formula & space group & case & functional & volume [Å³/atom] \\
\hline
MoSeTe & Pm & +0.5% uniaxial strain along [001] & rev-vdW-DF2 & 23 \\
NbWMo & P3m1 & at 4 GPa & GGA-PBEsol & 16 \\
In$_3$GaAl$_2$N$_6$ & Cm & +1% biaxial strain in the (100) plane & MACE-MPA-0 (machine-learned potential) & 13 \\
Ta3Zr2CrN6 & P3m1 & - & PET-OMat-S (machine-learned potential) & 11 \\